{"formula": "ZnO(000-1)–Mg interface", "xc": "r2SCAN", "interface energy [J/m²]": -7.64}
{"formula": "Fm-3m Rb2Se(111)/Cmcm BaPdS2(110)", "xc": "r²SCAN+rVV10", "work of separation [J/m²]": 0.37, "shortest distance across [Å]": 3.11, "interface dipole [eV]": -0.91}